HSE06 hybrid DFT gives BiCuTe2 (Pnma) a computed least direct gap of 1.09 eV and a computed band gap with spin-orbit coupling of 0.41 eV.
r2SCAN meta-GGA gives La2Pd2Pb (P4/mbm) a shear modulus of 29 GPa and a Young's modulus of 76 GPa.